First-principles data

monolayer SnSe2 on a polar monolayer of CuInP2Se6, √3×√3 on 1×1 cells, rotated by 30°, the polar layer strained to fit, the polar layer's dipole towards SnSe2, which lies on its side with the Cu; rev-vdW-DF2 with spin-orbit coupling (remark: not checked against measurements); valence band maximum relative to the vacuum above (at Γ in the supercell's folded zone) -5.935 eV; wavefunction weight on layer 1 from the bottom at the valence band edge Ev 95 %; wavefunction weight on layer 2 from the bottom at the valence band edge Ev 5 %; conduction band minimum relative to the vacuum above (at M in the supercell's folded zone) -5.378 eV; contribution of layer 1 from the bottom to the conduction band minimum 10 %; contribution of layer 2 from the bottom to the conduction band minimum 90 %
an antiparallel bilayer of MoSi2N4 in AbBcBbA AcCbCcA stacking, sites lettered from the bottom, anions in capitals; HSE06-D3(BJ) on r²SCAN+rVV10 geometries (remark: not checked against measurements; sensitive to the layer spacing, which this method didn't relax); energy relative to AbBcBbA BaAcAaB stacking 111.73 meV per unit cell